Calculated properties

## hydroxylated α-Al2O3(0001) (5.1 terminal OH/nm², 5.1 bridging OH/nm²), Si atom (in ClH2Si; bonded to 2 H and Cl, and to O of the surface) of reacted SiH2Cl2 (split into ClH3OSi (with OH from the slab, with no bond to the surface) and Cl (on Al)), at a coverage of 0.73/nm²
HSE06 ΔSCF on r2SCAN+rVV10 geometries results
remark: not checked against measurements; other products may be lower
Si 2p3/2 binding energy shift with respect to Si bound to 2 H and 2 Cl atoms in gaseous SiH2Cl2: -1.38 eV

## bare cubic TaN(100), distorted, Si atom (bonded to 3 H and N) of intact adsorbed trisilylamine, coverage 0.65 per nm²
r2SCAN ΔSCF on r2SCAN+rVV10 geometries results
remark: not checked against measurements; the thin slab distorts; the surface is metastable, as it has a lower form; the slab is probably too thin, so it may be 0.4 eV off; at best metastable, as a reacted form is lower; a bond of the surface opens
Si 2p3/2 CLS (reference: Si bonded to 3 H and N in SiH3(NSi2H6) gas, WF of the adsorbate-free surface added): -2.20 eV
initial-state part of the Si 2p3/2 shift (relative to Si bonded to 3 H and N in gaseous SiH3(NSi2H6), after adding the adsorbate-free surface's work function): 0.16 eV
final-state (screening) part of the Si 2p3/2 shift (relative to Si bonded to 3 H and N in gaseous SiH3(NSi2H6), after adding the adsorbate-free surface's work function): -2.36 eV